formula, symmetry, functional, remark, result, experiment
B1 F5 K2, P21/c, r2SCAN+rVV10, -, enthalpy of formation -3.18 eV/atom, -
Au4 Si1, I-42m, r2SCAN, -, enthalpy of formation -0.02 eV/atom, -
Ga1 Ir1 Li2, F-43m, r2SCAN, -, ρ(300 K) for 8 nm × 8 nm wire from r2SCAN 21.7 micro-ohm cm, -
Ga1 Mg2 Rh1, Fm-3m, PBEsol, -, theoretical band gap 0.00 eV, -
CaCuIn2, Cmcm, "r2SCAN+rVV10, for the best-conducting or the mean polarisation", above a zero of ε1 at 1.29 eV that is too damped to count, energy of the lowest-lying plasmon mode for the most conducting or the mean polarization 11.92 eV, -
Ga3IrSeS2, Cm, "r2SCAN, of the electrons alone, at long wavelengths", -, birefringence Δn 0.163; real part of the refractive index 3.220, -
BaAu3, P6/mmm, r2SCAN, -, enthalpy of formation -0.61 eV/atom, -
KSb, P21/c, Boltzmann equation in r2SCAN+rVV10, -, "average lattice thermal conductivity at 300 K from the Boltzmann transport equation with r2SCAN 0.76 W m⁻¹ K⁻¹; lowest principal lattice thermal conductivity at 300 K from the phonon Boltzmann equation with r2SCAN force constants 0.61 W m⁻¹ K⁻¹; lattice thermal conductivity anisotropy ratio κ_max/κ_min at 300 K (BTE, r2SCAN) 1.63", -
Be1 Li2 O2, P-3m1, r2SCAN+rVV10, -, enthalpy of formation -2.04 eV/atom, -
K1 Li5 Se3, P3m1, r2SCAN+rVV10, -, low-frequency dielectric constant 14.0, -
Cl1 H1 Sr1, P4/nmm, optB86b-vdW, -, magnetic moment per atom 0.00 μ_B/atom, -
orthorhombic CaZrO3, -, "r2SCAN, averaged at 300 K", -, average hole effective mass 2.71 m₀, -
orthorhombic LaCrO3, -, r2SCAN, -, "electron density-of-states effective mass 3.59 m₀; minimum directional electron effective mass 0.70 m₀; electron effective mass in the heaviest direction 1.35 m₀; vertical energy gap from the conduction band edge to the next band up 0.07 eV; m*_DOS,h 9.67 m₀; minimum eigenvalue of the hole effective-mass tensor 4.23 m₀", -
Al4 La1 Ni2 Si1, Immm, PBEsol, -, atomic volume 16.3 Å³/atom, -
Mn3B4, Immm, PBE, -, maximum on-site magnetic moment 1.66 μB; Js 0.44 T; magnitude of the spin polarisation P at the Fermi energy 18 %; E(lowest non-FM order) − E(FM) -16 meV per magnetic atom, "ordered moment = 0.44 μB (powder, for Mn, Mn at 4(g) site, neutron diffraction)"
KNbTe2, P-6m2, r2SCAN with spin-orbit coupling, -, r2SCAN spin splitting at the conduction band minimum 23 meV; r2SCAN spin splitting at the valence band maximum 177 meV; valley splitting energy at the top of the valence band with the r2SCAN meta-GGA 177 meV, -